DFT-LDA predicts that La₂YSc [Cm] has a DOS near EF (about ±0.4 eV) of 1.388 states/eV per atom.
r²SCAN+SOC gives the point defect Ta(Ti) in Heusler TiNi₂Sn (1 of 8 replaced) a DOS near EF (about ±0.4 eV) of 0.578 states/eV per atom.
rVV10 predicts that TaRu₃ [P6₃/mmc] has a DOS near EF (about ±0.4 eV) of 1.196 states/eV per atom.
WC gives Cu₈Li₅Zn [C2/m] a DOS near EF (about ±0.4 eV) of 0.286 states/eV per atom.